Simulation summary

GFN1-xTB (tight binding) run on Si3SnGe2 [Cm] finished: GH = 35.36 GPa, Hill Young's modulus EH = 91.73 GPa, maximum phonon frequency at Γ (simulation cell) = 441.4 1/cm, energy of mixing ΔE_mix (reference states: SiGe and SiSn, both in space group Cm) = -87.33 meV/atom, Poisson's ratio νH in the Hill approximation = 0.297, empirically estimated Vickers hardness = 5.339 GPa